Computed values

Calculations on the point defect Bi_Hf (site 2 of 2) in TiHf4Se10 (#12) (25% Bi-doped) with PBE+D3(BJ) yield an average DOS within approximately ±0.4 eV of the Fermi level of 0.227 states/eV per atom.